We ran r2SCAN on AlKF4 (P4/mbm) and found that its formation enthalpy is -3.66 eV atom⁻¹.